DFT results

[PBEsol] FeZr₆Sb₂ [P6̄2m, No. 189]: elastic constant C33 = 195.3 GPa, elastic constant C44 = 76.06 GPa, Poisson's ratio (Hill average) = 0.277, longitudinal speed of sound in a polycrystal = 5.298 km/s, transverse speed of sound in a polycrystal = 2.942 km/s, elastic Debye temperature = 356.2 K
[PBEsol] Pd₂Ir₇ [P6̄2m, No. 189]: elastic constant C33 = 614.7 GPa, elastic constant C44 = 76.19 GPa, Poisson's ratio (Hill average) = 0.379, longitudinal speed of sound in a polycrystal = 4.699 km/s, transverse speed of sound in a polycrystal = 2.074 km/s, elastic Debye temperature = 287.3 K
[r2SCAN] W2P3 [C2/m]: mean distance from the P site to its first shell of neighbours = 2.472 Å
[HSE06] SnSr₂Br₈ [C2/m, No. 12]: electron effective mass = 0.54 electron masses